DFT results

With r2SCAN with semicore states, we obtain for an O atom (bonded to 2 In and 1 Zn at 2.00 to 2.18 Å) in low-density a-InGaZnO₄ (ρ = 5.24 g/cm³) (pristine structure from quench run 2) (remark: such values missed their lab check; a learned potential made the glass) a quadrupole coupling C_Q of ¹⁷O of 5.67 MHz.